## a-InGaZnO₄ at a low density of 4.75 g/cm³, In atom (neighbours O at 2.10, 2.11, 2.15, 2.19 and 2.22 Å; nearest metal Ga at 3.01 Å; 7.28 Å from the defect) at an O vacancy holding one H (charge 0; as H on metal; the missing O was bonded to 1 Ga and 3 Zn; nearest metals Ga at 1.6 Å, Zn at 1.8 Å, Zn at 2.2 Å, Zn at 3.7 Å and Zn at 3.8 Å)
HSE06 on r2SCAN geometries results
remark: not checked against measurements; a learned potential made the glass; this method's Ga and In couplings were 30 to 70% too small in two measured radicals; the isotropic part lacks core polarization; this form is never the stable one in HSE06
¹¹⁵In isotropic hyperfine coupling constant: 89.0 MHz
smallest-magnitude principal value of the ¹¹⁵In hyperfine tensor: 87.0 MHz
¹¹⁵In A-tensor principal value (middle by absolute value): 87.0 MHz
largest-magnitude eigenvalue of the In-115 hyperfine matrix: 94.0 MHz